First-principles data

Task: estimate the HSE06 result for ZrMo2O8 (C2/m) (wavelength: 589).
Answer: n(589 nm, HSE06) 2.02 and HSE06 birefringence at 589 nm 0.061

Task: estimate the HSE06 result for Ba<sub>4</sub>H<sub>6</sub>O (P6<sub>3</sub>mc, hexagonal) (wavelength: 589).
Answer: n(589 nm, HSE06) 1.92 and HSE06 birefringence at 589 nm 0.015